Calculated properties

r2SCAN+D4 run on monoclinic AsSBr (P2₁/c, monoclinic) finished: magnetic moment per atom = 0.00 μB per atom